DFT results

HfZr2O6 (space group Pca2_1), (131) surface plane; r²SCAN (remark: may be polar); surface energy σ 1.6 J m⁻²
ScSbO3 (space group P-31c), (0001) surface plane; r²SCAN; surface energy σ 0.0 J m⁻²
Hf2Pt2Cu2InAl (space group P-4m2), (112) surface plane; r²SCAN; surface energy σ 1.6 J m⁻²
GaZr2SbSe2 (space group P-4m2), (001) surface plane; r²SCAN; surface energy σ 0.4 J m⁻²